First-principles data

Cu diffusion along the Σ13 (31-40)[0001] symmetric tilt grain boundary in hcp Ru was studied in RPBE (remark: the same calculation in r2SCAN missed its lab check), where its energy of substitutional Cu above the most favourable Cu configuration there equals 0.00 eV, its energy of the Cu–vacancy complex on Ru sites above the most stable Cu configuration there equals 1.11 eV and its interstitial or interstitialcy Cu defect energy, with the most stable Cu state there as zero equals 1.44 eV.